DFT results

In experiments on VS (phase not stated), the formation enthalpy is -188 kJ/mol (298 K). With SevenNet-0 (machine-learned potential), we obtain for orthorhombic VS in No. 62 a ΔH_f of -0.92 eV per atom.

Calculations on MgScInAl in Pmmm with PET-OMAD-S (machine-learned potential) yield a ΔH_f of -0.35 eV per atom.

With r²SCAN+SOC, we obtain for rhombohedral Sc2Ge3S3Te3 in No. 160 (remark: doubtful: it includes the strain energy of another functional's geometry) a ΔH_f of -0.75 eV per atom.

Calculations on monoclinic CuBi2O6 in No. 5 with LDA (remark: doubtful: it includes the strain energy of another functional's geometry) yield a ΔH_f of -0.83 eV per atom.